- Fe5Ge [P-3m1, no. 164], ferromagnetic: mBEEF density of states N(E) averaged over approximately E_F ± 0.2 eV 0.623 states/eV per atom, spin polarization ratio near the Fermi energy -45.38 %, largest local magnetic moment (spin contribution) 2.669 μ_B
- WCo3Ni4 [I4/mmm, no. 139]: GGA-PBEsol net spin moment 0.5 Bohr magnetons per atom
- BaSr3O8 [Pmm2, no. 25]: r²SCAN 50th-percentile optical transition energy 9.926 eV
- CoNiSi2 [P21/m, no. 11]: r²SCAN+rVV10 (remark: doubtful: it includes the strain energy of another functional's geometry) formation energy per atom -0.4 eV per atom
- LaNiIn [P-62m, no. 189]: r²SCAN formation energy per atom -0.5 eV per atom
- ZrCu2Pb [P63/mmc]: MACE-MPA-0 (machine-learned potential) G_VRH 19.25 GPa, Young's modulus (Voigt–Reuss–Hill average) 54.41 GPa, C11 134.3 GPa, C12 123.7 GPa, C13 67.64 GPa, C33 159.5 GPa
- C16H15 [P-1]: r²SCAN+D4 (remark: doubtful: the cell isn't fully relaxed) directional harmonic mean hole mass ⟨1/m_h*⟩⁻¹ 2.051 mₑ
- SrCaPd2In4Si2 [C2, no. 5]: r²SCAN density of states N(E) averaged over approximately E_F ± 0.2 eV 0.259 states/eV per atom
- C12H10N2Te2 [P1, no. 1]: HSE06+D3 theoretical band gap 2.5 eV
- MoTi3S4Se4 [P3m1, no. 156]: r²SCAN+rVV10 cell volume per atom 21 Å³/atom
- TaAlGe [Cmcm, no. 63]: PET-OMat-S (machine-learned potential) cell volume per atom 17 Å³/atom
- Cs2NaVClF5 [I4mm, no. 107]: HSE net spin moment 0.2 Bohr magnetons per atom
- ZrNbGe [P4/nmm]: MS2 density of states N(E) averaged over approximately E_F ± 0.2 eV 0.403 states/eV per atom
- Fe3As2O8 [P-1, no. 2], (001) plane strained biaxially by +2%: r²SCAN+rVV10 largest local magnetic moment (spin contribution) 3.503 μ_B
- WPdSi [Pnma, no. 62]: GGA-PBEsol θ_D from the mean sound velocity 311.7 K
- Pd9Pb2Ge [P-3m1, no. 164], with the lattice vectors of Pd9SnPb2: r²SCAN density of states N(E) averaged over approximately E_F ± 0.4 eV 0.458 states/eV per atom
- TiIrSi [Pnma, no. 62]: rSCAN density of states N(E) averaged over approximately E_F ± 0.4 eV 0.599 states/eV per atom
- Mn3CoNi4 [P4/mmm, no. 123]: r²SCAN+SOC net spin moment 1.8 Bohr magnetons per atom
- BaGa2In2O7 [R32, no. 155]: HSE average electron effective mass 0.46 mₑ
- WC [P213, no. 198]: HSE (remark: doubtful: it includes the strain energy of another functional's geometry) formation energy per atom 0.8 eV per atom [observed: WC (P-6m2): formation enthalpy = -40.2 kJ/mol (298 K)]
- LaTaN2O [Fmmm, no. 69], (001) plane strained biaxially by -1.5%: GGA-PBEsol cell volume per atom 13 Å³/atom
- Ca3Ag2Sn [P4/mmm, no. 123], with the lattice vectors of Ca3Ag2Ga: r²SCAN average nearest-neighbor distance ⟨d_NN⟩ 3.163 angstrom, mean Sn-site bond distance (CN = 8) 3.258 angstrom
- CaScSeS [R3m, no. 160]: SevenNet-0 (machine-learned potential) cell volume per atom 22 Å³/atom
- InGaAl4As4P2 [Cm]: LDA cell volume per atom 22 Å³/atom